Calculated properties

reaction Ni(acac)2* → Ni(CH3C(O)CC(CH3)O)(acac)* + H* on Al/Ni-terminated NiAl(110) precovered with 7.3 CH3 per nm², 1.64 nm² cell, acac: acetylacetonate by harmonic transition-state theory on rev-vdW-DF2 (remark: this method missed its lab check on clean surfaces' barriers; may be too fast, as any rise to the separated fragments isn't counted) => log10 of the forward rate constant in s⁻¹ at 200 °C -9.8, log10 of the forward rate constant in s⁻¹ at 300 °C -6.2, log10 of the forward rate constant in s⁻¹ at 400 °C -3.6, log10 of the reactive uptake coefficient at 300 °C, excluding site blocking by the layer -17.5
bond scission of adsorbed CH3CC that gives CH2CC* and H* on molybdenum (321) by harmonic transition-state theory on r2SCAN+rVV10//rev-vdW-DF2 (remark: the same calculation in rev-vdW-DF2 missed its lab check on barriers) => log10 of the forward rate constant in s⁻¹ at 200 °C 9.4, log10 of the forward rate constant in s⁻¹ at 300 °C 10.0, log10 of the forward rate constant in s⁻¹ at 400 °C 10.4, log10 kb (s⁻¹ per site, unit coverages) at 300 °C 6.2
cyclo[C(CCH2)CHCH(O)CHCH]_ad + O_ad → cyclo[C(CCH)CHCH(O)CHCH]_ad + OH_ad on the (10-11) surface of Ru by harmonic transition-state theory on optB88-vdW//rev-vdW-DF2 (remark: the same calculation in rev-vdW-DF2 missed its lab check on barriers) => log10 of the forward rate constant in site⁻¹ s⁻¹ at 200 °C and unit coverages -1.1, log10 of the forward rate constant in site⁻¹ s⁻¹ at 300 °C and unit coverages 1.3, log10 of the forward rate constant in site⁻¹ s⁻¹ at 400 °C and unit coverages 3.0, log10 kb (s⁻¹ per site, unit coverages) at 300 °C 3.3
reaction Rh(EtCp)(cod)* + O* → Rh(cyclo[CH2CH2CHCHCH2CHCHCH])(EtCp)* + OH* on Rh(211), cod: 1,5-cyclooctadiene by harmonic transition-state theory on rev-vdW-DF2 (remark: this method missed its lab check on barriers) => log10 of the forward rate constant in site⁻¹ s⁻¹ at 200 °C and unit coverages -2.6, log10 of the forward rate constant in site⁻¹ s⁻¹ at 300 °C and unit coverages 0.3, log10 of the forward rate constant in site⁻¹ s⁻¹ at 400 °C and unit coverages 2.3, log10 kb (s⁻¹ per site, unit coverages) at 300 °C -10.0